Compound; Symmetry; Method; Remark; Result
RaNiIO6; P312; r²SCAN; -; "NN I–O separation 1.89 Å; NN Ni–O separation 1.96 Å; NN Ra–O separation 2.75 Å"
Hf5Ru6Sn; Immm; r²SCAN; -; "σ_abs/V for a small spherical nanoparticle in water at λ = 400–700 nm 8.9 μm²/μm³; σ_abs/V for a small spherical nanoparticle in water at λ = 700–1350 nm 3.2 μm²/μm³"
Zr2BSe; R-3m; r²SCAN; -; mean atomic volume 17.6 A^3/atom
NiPdSe4; P2/m; r2SCAN+rVV10; -; "reflectivity (450 nm) 64 %; reflectivity (550 nm) 67 %; reflectivity (633 nm) 64 %; reflectivity (650 nm) 64 %"
Mg6AlO8; Fm-3m; r²SCAN; metallic, and in good metals electrons carry most of the heat; "Pugh ratio (K/G) 1.68; longitudinal sound velocity v_L 8.87 km s⁻¹; shear sound velocity 5.11 km s⁻¹; mean sound velocity v_m 5.67 km s⁻¹; Debye temperature T_D 791 K; κ_min 2.3 W/mK"
Na2BeGeCl6; R3; r2SCAN+rVV10; -; "average QTAIM charge of Na 0.89 e; average QTAIM charge of Be 1.72 e; average QTAIM charge of Ge 1.14 e; average QTAIM charge of Cl -0.77 e"
MgCoSi2O6 orthopyroxene; -; r2SCAN+U; -; "hole mass along the a-axis 20 m_0; hole effective mass along [001] 22 m_0"
MgHfPd2Cu2Al2; P-4m2; r²SCAN; -; ΔH_f -0.53 eV atom⁻¹
La4GeAsN; Cmcm; r2SCAN+rVV10; -; "n(La 5d) per atom summed over filled states 1.8; E_F-referenced center of mass of the occupied La 5d partial DOS -2.31 eV; n(La 4f) per atom summed over filled states 0.2; E_F-referenced center of mass of the occupied La 4f partial DOS -2.02 eV; n(Ge 4s) per atom summed over filled states 1.4; E_F-referenced center of mass of the occupied Ge 4s partial DOS -7.91 eV"
C8H6Cl2LiN2O5; P-1; r2SCAN+rVV10 shifted to the HSE06 gap; -; "RI at 589 nm (vibration direction 28° from a) 0.99; refractive index at 589 nm in a direction 47° from the b axis 2.41; refractive index at 27° from [001] at a wavelength of 589 nm 2.45"
MgHfPd4Zn2; P4/mmm; r²SCAN; -; "principal component of the electric field gradient at the magnesium site 0.21 ×10²¹ V/m²; quadrupole asymmetry parameter for magnesium 0.00; modulus of the magnesium nuclear quadrupole coupling e²Qq/h 1.00 MHz; highest-frequency Mg NQR line 0.301 MHz; principal component of the electric field gradient at the hafnium site 6.72 ×10²¹ V/m²; quadrupole asymmetry parameter for hafnium 0.00"
Cs2KPuBr5; Cmc21; r2SCAN+U; -; "n(Cs 5p) per atom summed over filled states 6.0; occupied Cs 5p band center relative to the valence band maximum -10.44 eV; n(K 3p) per atom summed over filled states 5.9; occupied K 3p band center relative to the valence band maximum -15.74 eV; n(Pu 6d) per atom summed over filled states 1.1; n(Pu 5f) per atom summed over filled states 6.0"
CoGaAlO4; P4122; r2SCAN+U; -; "n(Al 3p) per atom summed over filled states 0.7; occupied Al 3p band center relative to the valence band maximum -4.58 eV; n(O 2p) per atom summed over filled states 5.1; occupied O 2p band center relative to the valence band maximum -3.57 eV"
ordered MgZr1.5Ti0.5C; P3m1; r²SCAN; -; "product of resistivity and electron mean free path along the least favourable axis 41.3 ×10⁻¹⁶ Ω m²; current spin polarization 20 %"
CsK2PdO2; Pnnm; HSE06; -; calculated energy band gap 1.81 eV
MgPd14In; P4/mmm; r²SCAN; -; B_0 169 GPa